Calculations on the (101) surface of Pr2BiO2 (space group I4/mmm) (3.8 Å film) with PBEsol (remark: doubtful) yield a spin polarization near E$_F$ of 96.10 %. Calculations on lead incorporated on the germanium sublattice (PbGe) in Al$_4$Pt$_3$Sr$_2$Ge (space group #115) (substitution level 1/4) with MS-PBEl (remark: doubtful: it includes the strain energy of another functional's geometry) yield a substitution energy E$_{sub}$ of 0.80 eV. With PBEsol, we obtain for lanthanum incorporated on the strontium sublattice (LaSr) (12-fold site) in Pt$_4$Sr$_3$Ge$_2$ (space group #12) (substitution level 1/9) a N(E) within ~0.4 eV of E$_F$ of 0.440 states/eV per atom. With r2SCAN+D3(BJ), we obtain for the (110) surface of cadmium germanium nitride (CdGeN$_2$) (space group #122) (t$_{film}$ = 3.5 Å) an ionisation energy of 5.48 eV. Calculations on the NbTa$_3$C(110) surface (space group #12) (t$_{film}$ = 12.5 Å) with HSE06 yield a vacuum work function of 3.46 eV. Calculations on the FeNbP(010) surface (space group #62) (t$_{film}$ = 3.6 Å) with LDA yield a magnetic moment of 0.19 μB per atom. With PET-OMat-S (machine-learned potential), we obtain for CuYBaSe$_3$ (space group #11) an E$_f$ of -1.57 eV/atom. With PET-OMat-S (machine-learned potential), we obtain for CaLi$_2$Br$_4$ (space group #12) a volume of 30.1 Å^3/atom.